First-principles data

With PBEsol, we obtain for cadmium gallate (CdGa2O4) in No. 160 (shear strain of +3% between the [1-100] and [0001] directions) an electron effective mass m* of 0.21 m0.